Calculated properties

Within DFT-PBEsol, BeO2 in Pa-3, cubic is found to have a shear modulus (Hill average) of 169.2 GPa, a Young's modulus (Hill average) of 401.7 GPa, an elastic constant C11 of 363.4 GPa, an elastic constant C12 of 138.7 GPa, an elastic constant C44 of 222.8 GPa and a Poisson's ratio (Hill average) of 0.187. BaBeAsH in P3m1, trigonal was studied in DFT-r2SCAN, where its shear modulus (Hill average) equals 43.02 GPa, its Young's modulus (Hill average) equals 103.1 GPa, its elastic constant C11 equals 118.4 GPa, its elastic constant C12 equals 25.19 GPa, its elastic constant C13 equals 31.12 GPa and its elastic constant C33 equals 102.3 GPa. Within MACE-MPA-0 (machine-learned potential), Ti2MoAu in P4/mmm, tetragonal is found to have a shear modulus (Hill average) of 63.19 GPa, a Young's modulus (Hill average) of 166.9 GPa, an elastic constant C11 of 261.4 GPa, an elastic constant C12 of 113.3 GPa, an elastic constant C13 of 105.7 GPa and an elastic constant C33 of 230.5 GPa. BaY2Ag3 in P4/mmm, tetragonal was studied in PET-OMat-S (machine-learned potential), where its shear modulus (Hill average) equals 19.27 GPa, its Young's modulus (Hill average) equals 50.56 GPa, its elastic constant C11 equals 67.36 GPa, its elastic constant C12 equals 32.64 GPa, its elastic constant C13 equals 33.00 GPa and its elastic constant C33 equals 71.30 GPa. Within PET-OMat-S (machine-learned potential), AgTeI in C2/m, monoclinic is found to have a shear modulus (Hill average) of 8.01 GPa, a Young's modulus (Hill average) of 19.01 GPa, a Poisson's ratio (Hill average) of 0.186, a longitudinal speed of sound in a polycrystal of 1.891 km/s, a transverse speed of sound in a polycrystal of 1.174 km/s and an elastic Debye temperature of 118.4 K. Ca4Cd3HgGe4 in I-42m, tetragonal was studied in PET-OMat-S (machine-learned potential), where its shear modulus (Hill average) equals 25.37 GPa, its Young's modulus (Hill average) equals 64.33 GPa, its highest zone-centre vibration of the computed cell equals 170.6 cm⁻¹, its energy of mixing from CaHgGe and CaCdGe in the P4/nmm structure equals -1.257 meV/atom, its Poisson's ratio (Hill average) equals 0.268 and its longitudinal speed of sound in a polycrystal equals 3.783 km/s. Within MACE-MPA-0 (machine-learned potential), TiIrPt in P6_3/mmc, hexagonal is found to have a shear modulus (Hill average) of 77.39 GPa, a Young's modulus (Hill average) of 210.6 GPa, an elastic constant C11 of 355.4 GPa, an elastic constant C12 of 252.0 GPa, an elastic constant C13 of 133.5 GPa and an elastic constant C33 of 520.7 GPa. Within EAM (force field), Pd4Cu in Fmmm, orthorhombic is found to have a shear modulus (Hill average) of 48.12 GPa, a Young's modulus (Hill average) of 132.4 GPa, an elastic constant C11 of 257.5 GPa, an elastic constant C12 of 118.6 GPa, an elastic constant C13 of 160.0 GPa and an elastic constant C33 of 204.1 GPa. Y2SiSe in R-3m, rhombohedral was studied in PET-OMat-S (machine-learned potential), where its shear modulus (Hill average) equals 39.85 GPa, its Young's modulus (Hill average) equals 99.11 GPa, its elastic constant C11 equals 108.2 GPa, its elastic constant C12 equals 37.45 GPa, its elastic constant C13 equals 43.99 GPa and its elastic constant C33 equals 113.4 GPa. Y2Sc2BiTe3 in Cmmm, orthorhombic was studied in PET-MAD-S 1.6 (machine-learned potential), where its shear modulus (Hill average) equals 25.85 GPa, its Young's modulus (Hill average) equals 67.77 GPa, its highest zone-centre vibration of the computed cell equals 181.4 cm⁻¹, its energy of mixing from Sc4BiTe3 and Y4BiTe3 in the Cmmm structure equals 16.07 meV/atom, its Poisson's ratio (Hill average) equals 0.311 and its longitudinal speed of sound in a polycrystal equals 3.846 km/s. Within PET-OMAD-S (machine-learned potential), La2Pd2SiAs in P-6m2, hexagonal is found to have a shear modulus (Hill average) of 26.52 GPa, a Young's modulus (Hill average) of 72.58 GPa, an elastic constant C11 of 153.4 GPa, an elastic constant C12 of 96.72 GPa, an elastic constant C13 of 72.79 GPa and an elastic constant C33 of 89.68 GPa. YMoN3 in Cmcm was studied in DFT-PBEsol, where its shear modulus (Hill average) equals 72.33 GPa, its Young's modulus (Hill average) equals 187.7 GPa and its Poisson's ratio (Hill average) equals 0.297. LaCN2F in P2_1/m, monoclinic was studied in DFT-r2SCAN, where its shear modulus (Hill average) equals 39.20 GPa, its Young's modulus (Hill average) equals 103.1 GPa, its Poisson's ratio (Hill average) equals 0.316, its longitudinal speed of sound in a polycrystal equals 5.453 km/s, its transverse speed of sound in a polycrystal equals 2.830 km/s and its elastic Debye temperature equals 396.7 K. Within PET-OMAD-S (machine-learned potential), GaAl2As3 in Pmn21 is found to have a shear modulus (Hill average) of 36.55 GPa, a Young's modulus (Hill average) of 92.58 GPa, a Poisson's ratio (Hill average) of 0.267, a Vickers hardness (empirical estimate) of 5.519 GPa, a longitudinal speed of sound in a polycrystal of 5.216 km/s and a transverse speed of sound in a polycrystal of 2.943 km/s. Within DFT-PBEsol, chalcopyrite-type ZnGeP2 is found to have a shear modulus (Hill average) of 51.30 GPa, a Young's modulus (Hill average) of 127.7 GPa, an elastic constant C11 of 130.6 GPa, an elastic constant C12 of 59.05 GPa, an elastic constant C13 of 60.16 GPa and an elastic constant C33 of 130.2 GPa. Within PET-OMat-S (machine-learned potential), Tl2HfCl4Br2 in C2/m, monoclinic is found to have a shear modulus (Hill average) of 1.96 GPa, a Young's modulus (Hill average) of 5.33 GPa, a Poisson's ratio (Hill average) of 0.359, a longitudinal speed of sound in a polycrystal of 1.346 km/s, a transverse speed of sound in a polycrystal of 0.632 km/s and an elastic Debye temperature of 65.76 K. Fe3CoPt4 in P4/mmm, tetragonal was studied in PET-OMat-S (machine-learned potential), where its shear modulus (Hill average) equals 88.15 GPa, its Young's modulus (Hill average) equals 227.3 GPa, its elastic constant C11 equals 334.7 GPa, its elastic constant C12 equals 50.04 GPa, its elastic constant C13 equals 142.8 GPa and its elastic constant C33 equals 280.2 GPa. Within PET-OMat-S (machine-learned potential), InGa5P2As4 in Pm is found to have a shear modulus (Hill average) of 37.30 GPa, a Young's modulus (Hill average) of 92.89 GPa, a highest zone-centre vibration of the computed cell of 334.3 cm⁻¹, an energy of mixing from In3PAs2 and Ga3PAs2 in the Pm structure of 12.71 meV/atom, a Poisson's ratio (Hill average) of 0.245 and a Vickers hardness (empirical estimate) of 5.632 GPa. Within DFT-PBEsol, Sr4Sn4O11 in Pm is found to have a shear modulus (Hill average) of 65.89 GPa, a Young's modulus (Hill average) of 167.4 GPa and a Poisson's ratio (Hill average) of 0.271. Ag2TlInS4 in I-4, tetragonal was studied in DFT-PBEsol, where its shear modulus (Hill average) equals 15.24 GPa, its Young's modulus (Hill average) equals 42.15 GPa, its highest zone-centre vibration of the computed cell equals 296.4 cm⁻¹, its energy of mixing from AgInS2 and AgTlS2 in the I-42d structure equals 1.629 meV/atom, its Poisson's ratio (Hill average) equals 0.383 and its longitudinal speed of sound in a polycrystal equals 3.776 km/s. AgMnSe2 in P-3m1 was studied in SevenNet-0 (machine-learned potential), where its shear modulus (Hill average) equals 14.51 GPa, its Young's modulus (Hill average) equals 40.39 GPa, its elastic constant C11 equals 85.78 GPa, its elastic constant C12 equals 50.06 GPa, its elastic constant C13 equals 49.94 GPa and its elastic constant C33 equals 90.15 GPa. Ta2Ti3WMo10 in Pmmm was studied in MACE-MPA-0 (machine-learned potential), where its shear modulus (Hill average) equals 81.33 GPa, its Young's modulus (Hill average) equals 219.7 GPa, its highest zone-centre vibration of the computed cell equals 258.6 cm⁻¹, its energy of mixing from TaW2Mo5 and TaTi2Mo5 in the P42/mmc structure equals -22.94 meV/atom, its Poisson's ratio (Hill average) equals 0.351 and its longitudinal speed of sound in a polycrystal equals 5.777 km/s. Within PET-OMat-S (machine-learned potential), PtCo2Ru2Al5 in C2/m, monoclinic is found to have a shear modulus (Hill average) of 65.61 GPa, a Young's modulus (Hill average) of 172.8 GPa, a highest zone-centre vibration of the computed cell of 373.6 cm⁻¹, a Poisson's ratio (Hill average) of 0.317, a longitudinal speed of sound in a polycrystal of 5.718 km/s and a transverse speed of sound in a polycrystal of 2.961 km/s. Within DFT-HSE06, Ti4Co3IrAs4 in P-43m, cubic is found to have a shear modulus (Hill average) of 94.52 GPa, a Young's modulus (Hill average) of 243.2 GPa, an energy of mixing from TiIrAs and TiCoAs in the F-43m structure of 25.09 meV/atom, a Poisson's ratio (Hill average) of 0.287, a longitudinal speed of sound in a polycrystal of 6.273 km/s and a transverse speed of sound in a polycrystal of 3.431 km/s. In3GaSb4 in Pm-3m, cubic was studied in SevenNet-0 (machine-learned potential), where its shear modulus (Hill average) equals 17.82 GPa, its Young's modulus (Hill average) equals 47.53 GPa, its highest zone-centre vibration of the computed cell equals 111.3 cm⁻¹, its Poisson's ratio (Hill average) equals 0.334, its longitudinal speed of sound in a polycrystal equals 3.267 km/s and its transverse speed of sound in a polycrystal equals 1.631 km/s. Within SevenNet-0+D3(BJ) (machine-learned potential), MgAl2O4 in Cmcm is found to have a shear modulus (Hill average) of 116.1 GPa, a Young's modulus (Hill average) of 293.6 GPa, a Poisson's ratio (Hill average) of 0.265, a longitudinal speed of sound in a polycrystal of 9.614 km/s, a transverse speed of sound in a polycrystal of 5.439 km/s and an elastic Debye temperature of 879.0 K. In experiments on MgAl2O4 (Fd-3m), the longitudinal speed of sound is 10 km/s (298 K). In experiments on MgAl2O4 (cubic, Fd-3m), the Poisson's ratio is 0.268 (polycrystal, 293 K). In experiments on MgAl2O4 (spinel, Fd-3m), the shear modulus is 108.5 GPa (298 K, isotropic average), the Young's modulus is 237.9 GPa (ceramic, about 5% porosity, sintered), the transverse speed of sound is 5.65 km/s (isotropic polycrystalline average) and the Debye temperature is 850 K (single crystal). Within PET-OMat-S (machine-learned potential), Cd2Hg3Se2TeS2 in Pm, monoclinic is found to have a shear modulus (Hill average) of 14.64 GPa, a Young's modulus (Hill average) of 39.41 GPa, a highest zone-centre vibration of the computed cell of 245.3 cm⁻¹, an energy of mixing from Cd2Hg3Se2Te3 and Cd2Hg3Se2S3 in the R3m structure of 15.45 meV/atom, a Poisson's ratio (Hill average) of 0.346 and a longitudinal speed of sound in a polycrystal of 3.095 km/s. Within DFT-HSE06, BaSr3Se3Te in Immm is found to have a shear modulus (Hill average) of 24.85 GPa, a Young's modulus (Hill average) of 61.57 GPa, an energy of mixing from Ba4Se3Te and Sr4Se3Te in the I4/mmm structure of 21.05 meV/atom, a Poisson's ratio (Hill average) of 0.239, a longitudinal speed of sound in a polycrystal of 3.949 km/s and a transverse speed of sound in a polycrystal of 2.313 km/s. Pb2Sn2Te3S in P4/mmm was studied in DFT-PBEsol, where its shear modulus (Hill average) equals 27.88 GPa, its Young's modulus (Hill average) equals 70.20 GPa, its elastic constant C11 equals 132.6 GPa, its elastic constant C12 equals 6.18 GPa, its elastic constant C13 equals 6.38 GPa and its elastic constant C33 equals 134.3 GPa. Within EAM (force field), CoAgCu2 in R3m, rhombohedral is found to have a shear modulus (Hill average) of 32.75 GPa, a Young's modulus (Hill average) of 90.53 GPa, an elastic constant C11 of 182.7 GPa, an elastic constant C12 of 101.3 GPa, an elastic constant C13 of 92.05 GPa and an elastic constant C33 of 218.4 GPa. CdZn3S3Te in Cm was studied in PET-MAD-S 1.6+D3(BJ) (machine-learned potential), where its shear modulus (Hill average) equals 23.19 GPa, its Young's modulus (Hill average) equals 61.79 GPa, its Poisson's ratio (Hill average) equals 0.332, its longitudinal speed of sound in a polycrystal equals 4.354 km/s, its transverse speed of sound in a polycrystal equals 2.182 km/s and its elastic Debye temperature equals 257.4 K. Within PET-OMat-S (machine-learned potential), Nb3MoCo4Si4 in Pm is found to have a shear modulus (Hill average) of 118.6 GPa, a Young's modulus (Hill average) of 300.8 GPa, a highest zone-centre vibration of the computed cell of 439.6 cm⁻¹, an energy of mixing from NbCoSi and MoCoSi in the Pnma structure of -4.204 meV/atom, a Poisson's ratio (Hill average) of 0.268 and a longitudinal speed of sound in a polycrystal of 7.043 km/s.